[r²SCAN] Co6PdY12 in Im-3: Y 4d partial density of states at the Fermi level per eV per Y atom = 0.76, Co 3d partial density of states at the Fermi level per eV per Co atom = 0.54, Pd 4d partial density of states at the Fermi level per eV per Pd atom = 0.074